First-principles data

1. clean Ru(0001), bis(cyclopentadienyl)dimethylhafnium adsorbed on a full inhibitor layer of butanal (bound by butanal → C4H7O* + ½ H2; 3.8 per nm²), A = 1.57 nm² per cell: r2SCAN+rVV10 shortest H(molecule)–H(inhibitor) distance 2.19 angstrom, precursor Hf height relative to the top of the undisturbed layer (highest heavy atom) 2.5 angstrom, q_Bader of the adsorbed molecule 0.01 e
2. clean W(110), bis(tert-butylimido)bis(dimethylamido)molybdenum adsorbed on a full inhibitor layer of aniline (bound by aniline → C6H6N* + ½ H2; 2.7 per nm²), A = 1.48 nm² per cell: r2SCAN+rVV10 shortest H(molecule)–H(inhibitor) distance 1.95 angstrom, precursor Mo height relative to the top of the undisturbed layer (highest heavy atom) 1.8 angstrom, q_Bader of the adsorbed molecule 0.00 e